## unsupported (001) slab of rutile TiO₂ (space group P42/mnm) containing 12 cation layers, clean slab
r2SCAN+rVV10 results
remark: not checked against measurements
surface stress along the cell's 4.58 Å edge (positive if tensile): 1.05 N/m
surface stress perpendicular to the cell's 4.58 Å edge (positive if tensile): 1.05 N/m
magnitude of the shear surface stress along the cell's 4.58 Å edge: 0.01 N/m